First-principles data

## hexagonal ordered Ti₂CS₀.₅Se₀.₅ in P-6m2
LDA results
calculated band gap Eg: 0.00 eV

## cubic V₆RhCo in Pm-3
optB86b-vdW results
DOS within ~0.4 eV of EF: 1.040 states/eV per atom

## triclinic ordered In₀.₂Ga₀.₂Al₀.₆P in P1, neutral aluminum vacancy (V_Al) (site 2 of 3), 40-atom host supercell
PBEsol+SOC results
remark: doubtful: the moment doesn't fit the electron count, so bands are partly filled on this k-mesh
net spin magnetisation per cell: 1.529 Bohr magnetons
maximum local spin moment: 0.183 Bohr magnetons
largest orbital moment magnitude on any atom: 0.001 Bohr magnetons

## monoclinic NbO₂(001) slab in P2₁/c, 10.1-Å-thick slab
HSE12s results
calculated band gap Eg: 1.36 eV
observed: bulk NbO2 (I41/a): band gap 0.88 eV

## tetragonal AgAlO₂ in I-42d, neutral interstitial oxygen (Oᵢ), 32-atom supercell, referenced to the pure elements
r²SCAN results
energy of formation: 1.44 eV

## CdZn4S2Se3 in Imm2, (100) surface, 5.9 Å film
r²SCAN results
γ_surf: 0.47 J m-2

## rhombohedral InGa₂Al₃SbP₅ in R3
PET-OMAD-S+D3(BJ) (machine-learned potential) results
atomic volume: 21.7 Å³/atom

## CuZnF5 in C2/c
r²SCAN results
remark: not the ground state
a-axis length: 8.285 Å
b lattice parameter: 6.091 Å
cell length c: 7.204 Å

## tetragonal V₂MoAl in P4₂/mmc, substitutional chromium on the molybdenum site (Cr_Mo), site fraction 1/8
r²SCAN+rVV10 results
DOS within ~0.4 eV of EF: 1.143 states/eV per atom

## monoclinic BaNi₃P₂(100) slab in C2/m, 6.6-Å-thick slab
PBEsol+DMFT results
largest paramagnetic-state d-shell local moment at long times: 0.073 Bohr magnetons
instantaneous d-shell moment (maximum over sites): 0.993 Bohr magnetons
quasiparticle mass renormalisation: 1.234

## hexagonal Zr₃CoNi₂Al₃(10-10) slab in P-62m, 17.6-Å-thick slab
LDA results
remark: doubtful: it includes the strain energy of another functional's geometry
γ_surf: 2.33 J m-2

## trigonal PbCd₂STe₂(11-20) slab in P3m1, 9.3-Å-thick slab
r²SCAN results
calculated minimum direct band gap: 2.085 eV

## rhombohedral Ba₂SrAg in R3m
LDA results
atomic volume: 41.4 Å³/atom

## CaNiSi3 in I4mm, (100) surface, 8.1 Å film
BEEF-vdW results
calculated band gap Eg: 0.00 eV

## tetragonal Zr₄Al(110) slab in I4/m, 19.8-Å-thick slab
r²SCAN+SOC results
DOS within ~0.2 eV of EF: 1.267 states/eV per atom

## tetragonal RhCo₆Pt in P4/mmm
GGA-PBEsol results
a-axis length: 3.580 Å
cell length c: 7.177 Å
density: 11.76 g cm⁻³
mean distance to the closest neighbouring atom: 2.524 Å
average distance from Pt to its 12 nearest neighbors: 2.542 Å

## monoclinic ordered CsNa₁.₅Li₀.₅As in Pm, neutral cesium vacancy (V_Cs) (site 2 of 2), 32-atom host supercell
r²SCAN results
mean outward relaxation of the nearest neighbours around the defect: -0.064 Å
maximum displacement of a host atom from its unrelaxed position: 0.499 Å

## CrGa3 in P42/mnm, neutral Ga vacancy (2-fold site), 32-atom cell, Ga-rich
WC results
remark: doubtful: it includes the strain energy of another functional's geometry
energy of formation: 2.42 eV

## chalcopyrite CuBS₂, substitutional bromine on the sulfur site (Br_S), site fraction 1/16
GGA-PBEsol results
remark: doubtful
energy of substitution: 2.08 eV

## orthorhombic Y₅Co₂Si in Fmmm, substitutional calcium on the yttrium site (Ca_Y) (5-fold site), site fraction 1/20
GGA-PBEsol results
a-axis length: 10.28 Å
b lattice parameter: 10.36 Å
cell length c: 13.34 Å
doped-site bond distance d_avg, averaged over the 5 nearest neighbours: 3.026 Å
ΔV/V (per-atom volumes): 0.741 %

## orthorhombic ordered Al₀.₂₅In₀.₇₅P₀.₂₅As₀.₂₅Sb₀.₅ in Amm2
r²SCAN results
G_Hill: 28.55 GPa
Hill-averaged Young's modulus: 72.98 GPa
mixing energy relative to Al₄PAsSb₂ and In₄PAsSb₂ in the Amm2 structure: 19.79 meV atom⁻¹
polycrystalline Poisson's ratio ν (Hill average): 0.278
Vickers hardness predicted by an empirical model: 4.311 GPa
longitudinal wave velocity of the polycrystalline aggregate: 4.277 km/s

## scheelite GdNbO₄(001) slab, 8.3-Å-thick slab
HSE results
maximum local spin moment: 6.939 Bohr magnetons

## Sn5Se6 in C2/m, In substituting for Sn (site 3 of 3), 5% In
LAK results
DOS within ~0.4 eV of EF: 0.348 states/eV per atom

## hexagonal Ru₃Pt in P6₃/mmc, substitutional silver on the ruthenium site (Ag_Ru), site fraction 1/18
r²SCAN results
a-axis length: 5.460 Å
cell length c: 4.354 Å
doped-site bond distance d_avg, averaged over the 12 nearest neighbours: 2.749 Å
ΔV/V (per-atom volumes): 1.017 %

## rutile VO₂(110) slab in P4₂/mnm, 12.8-Å-thick slab
HSE results
remark: doubtful
electron affinity (EA): 6.37 eV

## monoclinic ordered LiHf₁.₅Zr₀.₅N₃ in Cm
SCAN results
calculated band gap Eg: 2.22 eV

## tetragonal NbVB in I4/mmm
rVV10+SOC results
atomic volume: 12.3 Å³/atom

## tetragonal W₃Cr₂ in P4/mmm
TM results
calculated band gap Eg: 0.00 eV

## tetragonal CaNi₄Si₂ in P4₂/mnm
r²SCAN results
DOS within ~0.4 eV of EF: 0.542 states/eV per atom

## tetragonal Ti₂MoPd in P4/mmm, substitutional hafnium on the molybdenum site (Hf_Mo), site fraction 1/8
SevenNet-0 (machine-learned potential) results
energy of substitution: 1.21 eV

## Sn5Si in Cmc21
GGA-PBEsol results
DOS within ~0.4 eV of EF: 0.099 states/eV per atom
mixing enthalpy (reference states: Si and Sn, both in space group Cmcm): 62.89 meV atom⁻¹

## tetragonal Fe₆GaGe in P4/mmm, substitutional lead on the germanium site (Pb_Ge), site fraction 1/4
PET-OMat-S (machine-learned potential) results
energy of substitution: 2.40 eV